| compound | symmetry | case | method | calculated minimum direct band gap [eV] |
|---|---|---|---|---|
| ScGaN2 | #10 | +2.4% isotropic strain within the (100) plane | RS-DDH | 2.138 |
| InSiS3 | P-31m | - | rVV10 | 1.675 |